First-principles data

Compound	Space group	System	Method	Remark	Result
GaIrRuHf	F-43m	on the lattice of TiRuIrGa	r²SCAN	-	average distance from each atom to its closest neighbor 2.633 Å; average nearest-neighbor distance at the 8-coordinate Hf site 2.633 Å
Zn₂Cd₃Se₂Te₃	R3m	+1.5% biaxial strain in the (0001) plane	Stillinger-Weber (force field)	without LO-TO splitting	maximum zone-center phonon frequency (no LO-TO splitting) 289 1/cm
BiAgOTe	P4/nmm	+1.5% shear strain between [001] and [110]	SevenNet-l3i5 (machine-learned potential)	-	lowest zone-centre optic mode frequency (negative when imaginary) 20.50 1/cm
Cs2Na2OAt2	I4/mmm	-	r²SCAN	without LO-TO splitting	maximum zone-center phonon frequency (no LO-TO splitting) 294 1/cm
Zn₂MgSrF₈	Cmmm	+2.4% biaxial strain in the (001) plane	r²SCAN	-	computed VBM–CBM gap 5.51 eV
NbLu₂KO₆	C2/m	-	MACE-MPA-0 (machine-learned potential)	-	E_f -3.18 eV/atom
CSi₁₁	P-4m2	-	HSEsol	-	computed VBM–CBM gap 0.37 eV
BeNaAgSiSe4	I-4	-1.6% uniaxial strain along [110]	RS-DDH	-	computed smallest valence-to-conduction band gap at the same k-point 2.884 eV
Cs2VMnF6	Fm-3m	-	GGA-PBEsol	without LO-TO splitting	maximum zone-center phonon frequency (no LO-TO splitting) 411 1/cm
AlGaSSe₂	Cc	-	PBE0-1/3	-	bulk modulus 33 GPa
Zn₅MgO₆	P-3m1	+0.5% uniaxial strain along [0001]	B3LYP	-	computed VBM–CBM gap 3.49 eV
Sn₅Ge₃	P1	-	GGA-PBEsol	without LO-TO splitting	maximum zone-center phonon frequency (no LO-TO splitting) 227 1/cm
LaNb2Ru3	P4/mmm	+0.8% biaxial strain in the (100) plane	r²SCAN	-	lowest zone-centre optic mode frequency (negative when imaginary) 57.74 1/cm
LiCa₂O₂Br	R-3m	-	r²SCAN	-	static relative permittivity 7.6
perite BiPbO₂Cl	-	-	GGA-PBEsol	-	lowest zone-centre optic mode frequency (negative when imaginary) 68.63 1/cm; directionally averaged lattice thermal conductivity κL at room temperature 2.635 W m-1 K-1
MoS2	R-3m	on the lattice of HfS2	vdW-DF	doubtful	lowest zone-centre optic mode frequency (negative when imaginary) -171.3 1/cm